Computed values

[r2SCAN on HSE06 geometries] alpha-quartz germanium dioxide, vacancy–fluorine defect pair (V_Ge–F_O), charge 0, spin 1/2, about C1 symmetry, nucleus: Ge with 4 O at 1.73 to 1.74 Å, 4.39 Å from the atom with the most spin: germanium-73 quadrupole coupling constant (QCC) = 6.78 MHz, integrated spin magnetization in the atom's Voronoi volume = 0.000 electrons